DFT results

At the DFT (PBE) level, Ni<sub>2</sub>GeSi [Pmc2<sub>1</sub>] (-1.5% strain along the [010] axis, no transverse cell relaxation) shows a DOS near E<sub>F</sub> (about ±0.2 eV) of 0.288 states/eV per atom, a strain energy of 1.778 meV per atom and an axial stress under uniaxial loading (tensile positive) of -3.134 GPa.
At the DFT-LDA level, cubic perovskite SrNbO<sub>3</sub> (-1% uniaxial strain parallel to [110]) shows a DOS near E<sub>F</sub> (about ±0.2 eV) of 0.225 states/eV per atom, a strain energy of 0.728 meV per atom and an axial stress under uniaxial loading (tensile positive) of -1.927 GPa.
At the DFT-LDA level, AlPt3 [Pm-3m] shows a DOS near E<sub>F</sub> (about ±0.2 eV) of 0.637 states/eV per atom and a Fermi velocity averaged over the Fermi surface of 3.947 10⁵ m/s.
In the lab, Pt (Fm-3m) shows a shear modulus of 64 GPa (approximate, sample dependent), a Young's modulus of 171 GPa (face-centered cubic), a C11 of 346.7 GPa (cubic, single crystal) and a C12 of 251 GPa (cubic, single crystal, 298 K). According to DFT (PBE), face-centered cubic Pt has a DOS near E<sub>F</sub> (about ±0.2 eV) of 1.887 states/eV per atom, a Fermi velocity averaged over the Fermi surface of 4.044 10⁵ m/s, an arithmetic mean of the Voigt and Reuss shear moduli of 56.02 GPa, a polycrystalline Young's modulus (Hill) of 156.4 GPa, an elastic constant C<sub>11</sub> of 308.6 GPa and an elastic constant C<sub>12</sub> of 220.7 GPa.
According to SCAN, Ta<sub>2</sub>Nb<sub>2</sub>CN<sub>3</sub> [P-6m2] ((0001) plane strained biaxially by -0.8%) (remark: doubtful) has a DOS near E<sub>F</sub> (about ±0.2 eV) of 0.373 states/eV per atom.
According to DFT-LDA, the tin phosphide SnP [Fm-3m] (same cell size and shape as SnAs) has a DOS near E<sub>F</sub> (about ±0.2 eV) of 0.335 states/eV per atom and a Fermi velocity averaged over the Fermi surface of 13.61 10⁵ m/s.
According to PBE+D3, SnSi<sub>3</sub>C<sub>2</sub>Ge<sub>2</sub> [Pmm2] ((100)-plane biaxial strain: +2.4%, cell clamped out of plane) has a DOS near E<sub>F</sub> (about ±0.2 eV) of 0.238 states/eV per atom.
At the DFT (PBEsol) level, the lanthanum yttrium copper antimonide LaYCu<sub>2</sub>Sb<sub>4</sub> [P4mm] (+2.4% strain along the [100] axis, no transverse cell relaxation) shows a DOS near E<sub>F</sub> (about ±0.2 eV) of 0.328 states/eV per atom, a strain energy of 5.114 meV per atom and an axial stress under uniaxial loading (tensile positive) of 2.867 GPa.
At the BLYP level, the lanthanum gold silicide LaAu<sub>2</sub>Si<sub>2</sub> [I4/mmm] shows a DOS near E<sub>F</sub> (about ±0.2 eV) of 0.276 states/eV per atom.
At the DFT (PBEsol) level, intermetallic Fe<sub>3</sub>CoPdNi [Amm2] (+1.5% strain along the [001] axis, no transverse cell relaxation) shows a DOS near E<sub>F</sub> (about ±0.2 eV) of 0.857 states/eV per atom, a near-E<sub>F</sub> spin polarization of -58.86 %, a largest local magnetic moment (spin contribution) of 2.791 μB, a strain energy of 2.178 meV per atom and an axial stress under uniaxial loading (tensile positive) of 3.803 GPa.
According to r2SCAN meta-GGA, intermetallic W<sub>2</sub>CoNi [Fm-3m] (pressure: 6 GPa) has a DOS near E<sub>F</sub> (about ±0.2 eV) of 1.460 states/eV per atom.
At the DFT (PBE) level, GePbCSn [Pmm2] shows a DOS near E<sub>F</sub> (about ±0.2 eV) of 0.278 states/eV per atom and a Fermi velocity averaged over the Fermi surface of 6.521 10⁵ m/s.
At the DFT (PBE) level, the iron cobalt nickel boride FeCoNi<sub>2</sub>B<sub>4</sub> [Pm] shows a DOS near E<sub>F</sub> (about ±0.2 eV) of 0.443 states/eV per atom.
At the r2SCAN+rVV10 level, intermetallic WRuIr<sub>2</sub> [Pmm2] (-1% uniaxial strain parallel to [001]) shows a DOS near E<sub>F</sub> (about ±0.2 eV) of 0.555 states/eV per atom and a Fermi velocity averaged over the Fermi surface of 5.232 10⁵ m/s.
At the DFT-LDA level, an ultrathin sheet of iron cobalt oxide FeCoO<sub>4</sub> (+4% in-plane biaxial strain) shows a DOS near E<sub>F</sub> (about ±0.2 eV) of 0.770 states/eV per atom, a largest local magnetic moment (spin contribution) of 1.710 μB and an average in-plane stress (tensile positive) of 5.863 N/m.
According to r2SCAN+D3(BJ)-ATM, 2H-TaS<sub>2</sub> has a DOS near E<sub>F</sub> (about ±0.2 eV) of 0.729 states/eV per atom.